First-principles data

compound, space group, case, functional, "share of the lattice thermal conductivity that is tunnelling between modes at 300 K by the Boltzmann equation in HSE06, with one element's mass changed [%]", "share of the heat-carrying phonons' scattering that is by four-phonon collisions at 300 K by the Boltzmann equation in HSE06, with one element's mass changed [%]", "free path beyond which half of the heat is carried at 300 K by the Boltzmann equation in HSE06, with one element's mass changed [nm]", "lattice thermal conductivity along a at 300 K by the Boltzmann equation in HSE06, with one element's mass changed [W/(m K)]", "lattice thermal conductivity along b at 300 K by the Boltzmann equation in HSE06, with one element's mass changed [W/(m K)]", "lattice thermal conductivity along c at 300 K by the Boltzmann equation in HSE06, with one element's mass changed [W/(m K)]"
Mg2 O3 Zn1, "Immm, No. 71", "temperature: 300, mass of: Zn, mass: 24.3", "Boltzmann equation in the hybrid HSE06, with Zn's mass set to 24.3", 3.07, 10.6, 41.6, 31.35, 26.77, 28.29
Cs2 Sn1 Te4 Zn1, "I-42m, No. 121", "temperature: 300, grain: 20, mass of: Cs, mass: 300.0", "Boltzmann equation in the hybrid HSE06, with Cs's mass set to 300", 7.59, 17.3, 6.3, 0.32, 0.32, 1.33
C1 Cd1 N2, "R-3m, No. 166", "temperature: 300, grain: 20, mass of: Cd, mass: 24.3", "Boltzmann equation in the hybrid HSE06, with Cd's mass set to 24.3", 4.55, 28.7, 10.2, 6.22, 6.22, 10.23
I1 N1 Zn2, "Pnma, No. 62", "temperature: 300, mass of: N, mass: 65.0", "Boltzmann equation in the hybrid HSE06, with N's mass set to 65", 26.63, 33.1, 2.6, 1.19, 1.42, 1.02
ordered MgSn0.5Ge0.5N2, "Pc, No. 7", "temperature: 300, grain: 20, mass of: Ge, mass: 24.3", "Boltzmann equation in the hybrid HSE06, with Ge's mass set to 24.3", 0.36, 2.0, 357.7, 42.13, 42.69, 44.71
Hg1 In1 P1 Se1, "R3m, No. 160", "temperature: 300, mass of: Hg, mass: 114.8", "Boltzmann equation in the hybrid HSE06, with Hg's mass set to 114.8", 1.63, 32.5, 27.0, 4.00, 4.00, 2.95
Al1 Ge1 O3, "P-31m, No. 162", "temperature: 300, mass of: O, mass: 300.0", "Boltzmann equation in the hybrid HSE06, with O's mass set to 300", 1.57, 2.7, 172.8, 19.36, 19.36, 13.42
wurtzite CdO, "P6_3mc, No. 186", "temperature: 300, mass of: O, mass: 45.0", "Boltzmann equation in the hybrid HSE06, with O's mass set to 45", 0.47, 14.2, 44.7, 14.21, 14.21, 16.52